First-principles data

At the r2SCAN molecular dynamics level, one impact of a neutral 25 eV Ar atom on α-quartz SiO2(0001) with 9.7 geminal silanols per nm² after 6.3 OH per nm² were exchanged for Cl (incident along the surface normal, on a trajectory passing 1.52 Å from the Cl atom 0.7 Å above the top and 1.33 Å from the O atom 2.2 Å below the top, substrate at 0 K) (remark: one trajectory, not a mean) shows a greatest recoil energy of any of the slab's Cl atoms of 3.36 eV and a greatest recoil energy of any of the slab's H atoms of 0.30 eV.